Computed values

vdW-DF gives Cu2VSe2S2 (Cmm2, No. 35) a density of states within about 0.4 eV of the Fermi energy of 0.635 states/eV per atom.